CaGe2O5 (space group P-1), under biaxial strain of -2% in the (100) plane / DFT-HSE06 / computed smallest direct gap 4.976 eV / average in-plane stress (tensile positive) -6.294 GPa
Li2LaAlO4 (space group I-42m) / DFT-HSE06 / computed smallest direct gap 6.754 eV
ScGaAl2N4 (space group Cmmm), -0.75% [100] uniaxial strain / DFT-HSE06 / computed smallest direct gap 3.614 eV / strain energy E_s 0.691 meV atom⁻¹ / uniaxial stress (+ tensile, − compressive) -3.200 GPa
Na2LiRhH6 (space group P-3m1), under biaxial strain of -0.8% in the (0001) plane / DFT-HSE06 / computed smallest direct gap 4.197 eV / strain energy E_s 0.306 meV atom⁻¹ / average in-plane stress (tensile positive) -0.505 GPa